bare W(110) surface versus an amorphous Si$_3$N$_4$ surface with 4.3 NH$_2$ per nm² and 4.3 NH per nm², initial uptake of HfCl4 after the inhibitor trimethoxy(propyl)silane (100 Pa; a layer with a one-molecule gap in each cell wherever it stays), at 10 Pa precursor / transition-state theory on rev-vdW-DF2//r2SCAN+rVV10 (no better than guessing on published processes) (remark: this method missed its lab check on sticking probabilities; first steps on ideal surfaces, not a film's selectivity; one patch of a glass that a learned potential made; the slab has a lower form; this approach missed its lab check on selectivity) / orders of magnitude by which uptake on W(110) is faster than on Si$_3$N$_4$ at 150 °C: 0.0